Simulation summary

Crystal & Symmetry & Method & Result \\
\hline
ZnSrNBr & R$\bar{3}$m & hybrid DFT (HSE06) & computed direct gap E$_g$,dir 2.464 eV \\
Al$_7$InN$_5$AsP$_2$ & Pm & DFT (PBEsol) & lowest optical-branch frequency at the BZ center (negative for an imaginary mode) 67.81 cm⁻¹ \\